formula  space group  case  theory  remark  substitution energy E_sub [eV]
RhSn2  I4/mcm, tetragonal  Ni on the Sn site (NiSn), 1 out of 16  r2SCAN meta-GGA  doubtful  1.22
Cs2TaBr2I4  C2/m, monoclinic  Ba on the Cs site (BaCs), 1 out of 8  HSE06 hybrid DFT  -  -0.88